Simulation summary

PET-MAD-S 1.6 (machine-learned potential) gives LaInF6 (space group Fm-3m) (+1% biaxial strain in the (001) plane) a strain energy per atom of 2.473 meV/atom and a mean in-plane stress (negative in compression) of 1.836 GPa. PET-OMat-S (machine-learned potential) predicts that HgHfCl6 (space group R-3) (+4.5% uniaxial strain along [0001]) has a strain energy per atom of 4.920 meV/atom and a tension-positive uniaxial stress of 1.316 GPa.